HSE06 run on FePb (space group P6/mmm) finished: cell volume per atom = 21.5 Å³ per atom
PET-OMAD-S (machine-learned potential) run on ZnZrF₆ (space group #148), uniaxially strained by -1.6% along [0001] finished: cell volume per atom = 16.0 Å³ per atom